## PH3 adsorbed on AlN(10-10), with one F on each top Al and one H on each top N, coverage 1.08 per nm², intact
r²SCAN+rVV10 results
substrate deformation energy E_def,sub: 0.02 eV
energy cost of distorting the adsorbate from its free geometry to its adsorbed geometry: 0.01 eV
interaction energy between the deformed adsorbate and the deformed surface: -0.43 eV
change in nonlocal dispersion energy on adsorption: -0.15 eV
change in zero-point energy upon adsorption: 0.04 eV
ω_max of the adsorbate (harmonic): 2437 1/cm

## SiHMe3 adsorbed on bare GaN(10-10), adsorbed without dissociation, 1.01/nm²
r²SCAN+rVV10 results
remark: at best metastable, as a reacted form is lower in r2SCAN+rVV10
substrate deformation energy E_def,sub: 0.06 eV
energy cost of distorting the adsorbate from its free geometry to its adsorbed geometry: 0.09 eV
interaction energy between the deformed adsorbate and the deformed surface: -1.08 eV
change in nonlocal dispersion energy on adsorption: -0.34 eV

## NiCp2 adsorbed on bare TiN(100), adsorbed without dissociation, 0.86/nm²
r²SCAN+rVV10 results
remark: partly dissociated, with a bond stretched by over 18%; at best metastable, as a reacted form is lower in r2SCAN+rVV10
substrate deformation energy E_def,sub: 0.79 eV
energy cost of distorting the adsorbate from its free geometry to its adsorbed geometry: 4.13 eV
interaction energy between the deformed adsorbate and the deformed surface: -6.84 eV
change in nonlocal dispersion energy on adsorption: -0.92 eV

## Hf(NEtMe)4 adsorbed on Ge(100)-(2×1), with one Cl on each dimer atom, adsorbed without dissociation, 0.39/nm²
r²SCAN+rVV10 results
remark: the gap nearly closes, so it's sensitive to the cell and method; at best metastable, as a reacted form is lower in r2SCAN+rVV10
substrate deformation energy E_def,sub: 0.03 eV
energy cost of distorting the adsorbate from its free geometry to its adsorbed geometry: 0.09 eV
interaction energy between the deformed adsorbate and the deformed surface: -0.82 eV
change in nonlocal dispersion energy on adsorption: -0.55 eV

## SiHMe3 adsorbed on bare wurtzite ZnO(10-10), adsorbed without dissociation, 0.75/nm²
r²SCAN+rVV10 results
remark: at best metastable, as a reacted form is lower in r2SCAN+rVV10
substrate deformation energy E_def,sub: 0.10 eV
energy cost of distorting the adsorbate from its free geometry to its adsorbed geometry: 0.07 eV
interaction energy between the deformed adsorbate and the deformed surface: -1.12 eV
change in nonlocal dispersion energy on adsorption: -0.32 eV